Simulation summary

At the transition-state theory on optB88-vdW//r2SCAN+rVV10 level, the reaction C8H10N* + H2 → PhNMe2 + H* at a full inhibitor layer of N,N-dimethylaniline (bound by PhNMe2 → C8H10N* + ½ H2; 2.2 per nm²) on bare TiN(100) (1.78 nm² cell, gas at 10 Pa) (remark: r2SCAN+rVV10 missed its lab check on layers' densities and losses) shows a k$_{B}$ T² d ln k/dT for the reaction from the adsorbed state at 250 °C of 0.74 eV, a log10[k(250 °C)/s⁻¹] for the adsorbed precursor state reacting of 2.8, a log10 of the rate constant of the reverse reaction in s⁻¹ at 250 °C of 5.1, an activation energy from the local Arrhenius slope for gaseous product desorption at 250 °C of 1.52 eV, a log10(k$_{des}$/s⁻¹) of the gaseous product at 250 °C of 4.5 and a log10 of the reactive uptake coefficient at 250 °C of -10.4.